At the B3LYP-D4/C-PCM with 12 explicit outer waters level, aqueous [Pb(HPO4)(H2O)3] (pyramidal, with the ion at the apex, singlet, ligand bound by 1 phosphoryl O, protonated at phosphoryl O; ligand, in any protonation state: phosphate) shows a mean bond length from Pb to the ligand's phosphoryl O of 2.348 Å, a mean bond length from Pb to water of 2.577 Å, a number of hydrogen bonds donated to the outer waters of 5 and a number of hydrogen bonds accepted from the outer waters of 7.
At the B3LYP-D4/C-PCM with 12 explicit outer waters level, [Pb(C$_{2}$H$_{4}$O$_{7}$P$_{2}$)(H$_{2}$O)]²⁻(aq) (pyramidal, with the ion at the apex, singlet, ligand bound by 3 phosphoryl O, protonated at alcohol O; ligand, in any protonation state: 1-hydroxyethane-1,1-diphosphonate) shows a mean bond length from Pb to the ligand's phosphoryl O of 2.498 Å, a mean bond length from Pb to water of 2.505 Å, a number of hydrogen bonds donated to the outer waters of 1 and a number of hydrogen bonds accepted from the outer waters of 10.